First-principles data

Formula	System	Method	Remark	⁷¹Ga NMR quadrupolar coupling parameter C_Q [MHz]
amorphous In-Ga-Zn oxide (In:Ga:Zn = 1:2:1)	Ga atom (bonded to 4 O at 1.80 to 1.88 Å), defect-free, quenched sample 4	LAK on r2SCAN geometries	such values missed their lab check; a learned potential made the glass	-22.0